Within DFT (r2SCAN), a complex of one oxygen vacancy and 2 fluorine atoms near the interface of orthorhombic-phase HfO2(100) on amorphous SiO2 (0.7 Å deep in the o-phase HfO2, relative to interface 1) (remark: one site in one model; one charge is only metastable; includes a wider rearrangement of the stack; the same calculation in HSE06 missed its lab check) is found to have a trap level E_t(0/-1) referenced to E_V of orthorhombic HfO2 of 5.71 eV. V_O near the interface of orthorhombic HfO2 with its (100) face on amorphous Al2O3 (d = 4.2 Å from interface 1 into a-Al2O3, local coordination 3 × Al) was studied in TASK (remark: one site in one model; not converged with the cell's size; a lower structure may be missing; the same calculation in HSE06 missed its lab check), where its trap level E_t(+2/0) referenced to E_V of orthorhombic HfO2 equals 3.78 eV.